We ran r2SCAN meta-GGA on InGa5N6 (P3m1) (biaxially strained by +1% in the (0001) plane) and found that its reciprocal of the direction-averaged inverse hole effective mass is 0.596 mₑ, its E_strained − E_unstrained is 2.849 meV atom⁻¹ and its average in-plane stress (tensile positive) is 3.764 GPa.

When Pb2ZrTiO6 (lead zirconate titanate 50/50) (P4mm) (biaxially strained by +1.2% in the (001) plane) is calculated with DFT (PBEsol), the reciprocal of the direction-averaged inverse hole effective mass is 0.530 mₑ.

We ran rVV10 on Sn3ZrSe8 (P-3m1) (biaxially strained by -0.75% in the (0001) plane) (remark: doubtful: the gap is so narrow that the bands may be inverted) and found that its reciprocal of the direction-averaged inverse hole effective mass is 0.508 mₑ.

We ran DFT (PBE) on VTa3O10 (Amm2) (remark: doubtful) and found that its reciprocal of the direction-averaged inverse hole effective mass is 3.805 mₑ.

We ran MS2 on MnBr2 (manganous bromide) (C2/m) ((001) plane strained biaxially by +1.6%, remaining dimensions unchanged) (remark: doubtful) and found that its reciprocal of the direction-averaged inverse hole effective mass is 1.472 mₑ.

We ran DFT (PBEsol) on monoclinic indium digermanate (under 5 GPa) (remark: doubtful) and found that its reciprocal of the direction-averaged inverse hole effective mass is 1.615 mₑ.

When SiO2 (Ima2) is calculated with DFT (PBEsol) (remark: doubtful), the reciprocal of the direction-averaged inverse hole effective mass is 4.342 mₑ.

When SiGeP2O (P21) (+1% biaxial strain in the (010) plane) is calculated with r2SCAN meta-GGA, the reciprocal of the direction-averaged inverse hole effective mass is 0.825 mₑ, the E_strained − E_unstrained is 1.239 meV atom⁻¹ and the average in-plane stress (tensile positive) is 1.182 GPa.

When MoWSeTe3 (P3m1) is calculated with DFT-LDA, the reciprocal of the direction-averaged inverse hole effective mass is 1.375 mₑ.

We ran DFT (PBEsol) on quartz-type aluminum orthoarsenate (biaxially strained by +3% in the (0001) plane) and found that its reciprocal of the direction-averaged inverse hole effective mass is 3.422 mₑ, its E_strained − E_unstrained is 3.632 meV atom⁻¹ and its average in-plane stress (tensile positive) is 1.621 GPa.

We ran LAK on AgSrSH (P4/nmm) (remark: doubtful) and found that its reciprocal of the direction-averaged inverse hole effective mass is 1.180 mₑ.

When GeC3O8 (C2) is calculated with DFT (PBEsol), the reciprocal of the direction-averaged inverse hole effective mass is 2.082 mₑ.

We ran PW91 on Al4AsPSb2 (Fmm2) and found that its reciprocal of the direction-averaged inverse hole effective mass is 0.358 mₑ.

We ran DFT-LDA on NaBiZr2O6 (R3) (at 4 GPa) and found that its reciprocal of the direction-averaged inverse hole effective mass is 2.607 mₑ.

When CuCrO2 (copper(I) chromite) (C2/m) ((001) plane strained biaxially by +1%, remaining dimensions unchanged) is calculated with DFT (PBEsol) (remark: doubtful), the reciprocal of the direction-averaged inverse hole effective mass is 2.920 mₑ.

We ran GFN1-xTB (tight binding) on GeSi2C3 (P63mc) (-2.4% biaxial strain in the (11-20) plane, other dimensions held) and found that its reciprocal of the direction-averaged inverse hole effective mass is 1.282 mₑ, its E_strained − E_unstrained is 20.85 meV atom⁻¹ and its average in-plane stress (tensile positive) is -12.59 GPa.

When HfTi3O8 (C222) is calculated with GLLB-SC (remark: doubtful), the reciprocal of the direction-averaged inverse hole effective mass is 3.383 mₑ.

When ZnMg2CdS3Se (Cm) (biaxially strained by +2.4% in the (001) plane) is calculated with PBEsol+D3(BJ), the reciprocal of the direction-averaged inverse hole effective mass is 0.466 mₑ, the E_strained − E_unstrained is 3.813 meV atom⁻¹ and the average in-plane stress (tensile positive) is 1.151 GPa.

When SnAl2MgO6 (P-3m1) (biaxially strained by -3% in the (0001) plane) is calculated with PBE+D3(BJ) (remark: doubtful: the gap is so narrow that the bands may be inverted), the reciprocal of the direction-averaged inverse hole effective mass is 1.071 mₑ.

We ran r2SCAN+D3(BJ) on ordered MoS0.5Se1.5 (P-3m1) ((0001) plane strained biaxially by +1.5%, remaining dimensions unchanged) and found that its reciprocal of the direction-averaged inverse hole effective mass is 0.901 mₑ.

We ran DFT (PBE) on Ag6MgCl8 (Fm-3m) and found that its reciprocal of the direction-averaged inverse hole effective mass is 0.677 mₑ.

When CrO3 (chromic anhydride) (Ama2) (uniaxial strain ∥ [100]: +2%) is calculated with DFT-LDA (remark: doubtful), the reciprocal of the direction-averaged inverse hole effective mass is 2.078 mₑ.

When Ti2BaSrO6 (Amm2) is calculated with vdW-DF-cx (remark: doubtful), the reciprocal of the direction-averaged inverse hole effective mass is 1.162 mₑ.

When Zn5MgO6 (P3m1) is calculated with DFT-LDA, the reciprocal of the direction-averaged inverse hole effective mass is 0.616 mₑ.